First-principles data

HISS predicts that interstitial H near the interface of monoclinic HfO2(001) on amorphous SiO2 (0.9 Å into the amorphous SiO2 from interface 1, bonded to 1 O at charge +1, bonded to 1 Si at charge -1) (remark: one site in one model; one charge is only metastable; the H stays a proton, with its electrons on the stack's own atoms; the same calculation in HSE06 missed its lab check) has a (+1/0) charge transition level above the VBM of monoclinic HfO2 of 6.70 eV.